First-principles data

Crystal; Space group; System; Functional; Remark; Result
α-cristobalite SiO2(101) with 4.9 single silanols per nm²; -; "band of the O-H stretch of weakly hydrogen-bonded OH bonded to Si (the lower in wavenumber of 2 such; one mode per cell) at the reacting site before the step In-O-H* + HfCl4 → In-O-HfCl3* + HCl (earlier: InMe3 binds at O-H and loses Me as CH4, then H2O replaces the grafted group's Me with OH, releasing CH4 (twice)), 1.6 nm² cell"; GGA-PBEsol; not checked against measurements; IR band intensity per simulation cell (electric field along the surface normal) 13 km/mol
Si0.5Ge0.5(100)-(2×1), with one H on each dimer atom; -; etch step F2(g) → F (on a further Si) + F (on the site's own Ge), with the surface's Si-Ge and Ge-Si parted, and Si-Ge formed (the first reaction of F2 near the Ge-Ge back bond of (*Ge)(*Si)(*SiH)GeH), at a site with one Ge that starts bonded to H at 1.54, Si at 2.40, Si at 2.46 and Ge at 2.44 Å, 1.22 nm² cell; rev-vdW-DF2//r2SCAN+rVV10; "not checked against measurements; one random arrangement of the alloy"; reaction energy from separated reactants to product -5.73 eV
[Cr(C2H4NO2)(OH)(H2O)3]⁺(aq); -; "octahedral, quartet, ligand bound by 1 amine N and 1 carboxyl O; ligand, in any protonation state: glycinate"; B3LYP-D4/C-PCM with no outer waters; -; "oxygen–hydrogen bond length for the most positive hydrogen 0.972 angstrom; zero-point energy (ZPE) 419.0 kJ/mol; co-ordination number of the chromium centre 6"
monoclinic HfO2; P21/c; Tc on Hf's site, charge +3; r²SCAN; -; "mean Bader charge on 4 Hf atoms at 3.5 Å from the defect centre 2.66 e; Q_Hf (Bader, single atom at r = 3.6 Å from the defect centre) 2.66 e; Q_O (Bader, single atom at r = 3.6 Å from the defect centre) -1.28 e; Q_Hf (Bader, single atom at r = 4.0 Å from the defect centre) 2.66 e; Q_O (Bader, single atom at r = 4.3 Å from the defect centre) -1.34 e"
wurtzite zinc(II) oxide; -; v(Zn)-F(O) associate, net magnetization 2 μB (q = +1), 1 μB (q = 0); HSE; such values missed their lab check; "reorganization energy in charge state +1, from the optimized geometry of charge state 0 0.55 eV; mean number of phonons emitted (Huang–Rhys factor) on relaxing in charge state +1 from the charge 0 geometry 17; energy of the effective phonon mode at charge +1, 1D configuration coordinate for the +1/0 transition 24 meV; reorganization energy in charge state 0, from the optimized geometry of charge state +1 0.74 eV; mean number of phonons emitted (Huang–Rhys factor) on relaxing in charge state 0 from the charge +1 geometry 21; energy of the effective phonon mode at charge 0, 1D configuration coordinate for the +1/0 transition 30 meV"
O vacancy in a-InGaZnO4; -; averaged over 8 sites, each O site surrounded by 2 Ga + 1 Zn, Fermi level at the conduction band minimum, referenced to ½O2; HSE; "a learned potential made the glass; not checked against measurements"; defect formation energy, q = +2 2.96 eV
bixbyite In2O3; Ia-3; Ga on In's site next to W on In's site, charge +3, on the In site with 6 O at 2.13 to 2.23 Å; r²SCAN; such values missed their lab check, which had only other elements; "In 3d XPS binding energy shift from the pristine host (initial-state approximation, one atom 2.9 Å away from the defect center) 1.24 eV; In 3d XPS binding energy shift from the pristine host (initial-state approximation, one atom 3.1 Å away from the defect center) 1.24 eV; In 3d XPS binding energy shift from the pristine host (initial-state approximation, one atom 4.4 Å away from the defect center) 0.77 eV; In 3d XPS binding energy shift from the pristine host (initial-state approximation, one atom 4.5 Å away from the defect center) 0.86 eV; In 3d XPS binding energy shift from the pristine host (initial-state approximation, one atom 4.9 Å away from the defect center) 0.67 eV"
initially bare bixbyite Y2O3(111) surface at an adsorbed HCl coverage of 9.3 nm⁻²; -; reaction HCl(g) → HCl(surface, split or whole), lateral cell area of 1.94 nm²; HSE06//r2SCAN+rVV10; "not checked against measurements; a rebuilt layer, which a real surface needn't reach"; mean differential reaction energy over the coverage step from 6.2 per nm² to this coverage -0.69 eV